Calculations on the point defect Sb_{S} (site 1 of 2) in Pt3S2Se4 [No. 156] (1 out of 8) with SevenNet-l3i5 (machine-learned potential) (remark: doubtful: it includes the strain energy of another functional's geometry) yield a ΔE_sub of 0.3 eV. With RPBE, we obtain for the point defect K_{Ba} (site 1 of 2) in Ba3HfTi2O9 [No. 25] (1 out of 6) (remark: doubtful: it includes the strain energy of another functional's geometry) a ΔE_sub of 3.8 eV. Calculations on the point defect In_{Al} in GaAlP2 [No. 160] (1 out of 7) with r²SCAN yield a ΔE_sub of 0.5 eV. With SevenNet-l3i5 (machine-learned potential), we obtain for the point defect B_{C} in Hf5C2N3 [No. 12] (1 out of 6) a ΔE_sub of 1.0 eV. With PET-OMat-S (machine-learned potential), we obtain for the point defect In_{Li} in hexagonal antiperovskite LiBa3N (1 out of 6) a ΔE_sub of -1.0 eV. Calculations on the point defect Sn_{Ti} (next to 2 C and 4 N) in Ti2CN [No. 123] (1 out of 16) with PET-MAD-S 1.6 (machine-learned potential) yield a ΔE_sub of 5.9 eV. With LDA, we obtain for the point defect Cd_{In} (next to 1 In and 3 Te) in In3GaTe2Se2 [No. 156] (1 out of 12) (remark: doubtful: it includes the strain energy of another functional's geometry) a ΔE_sub of 0.6 eV. With r²SCAN+D3(BJ), we obtain for N substituting for S (site 4 of 4) in TaWS4 [P-3m1] (1 in 24) a ΔE_sub of 1.3 eV. With GGA-PBEsol, we obtain for the point defect Zn_{Ga} (site 2 of 2) in InGa2Al3P6 [No. 6] (1 out of 4) (remark: doubtful) a ΔE_sub of 1.1 eV. With r²SCAN, we obtain for the point defect La_{Mg} (site 1 of 2) in MgZn2O3 [No. 8] (1 out of 6) (remark: doubtful: it includes the strain energy of another functional's geometry) a ΔE_sub of 0.3 eV. With GGA-PBE, we obtain for the point defect Y_{Ba} in ThCr2Si2-type BaPd2As2 [No. 139] (1 out of 5) a ΔE_sub of -0.1 eV. Calculations on the point defect P_{Se} in Sn2S3Se [No. 44] (1 out of 4) with GGA-PBE yield a ΔE_sub of 1.7 eV.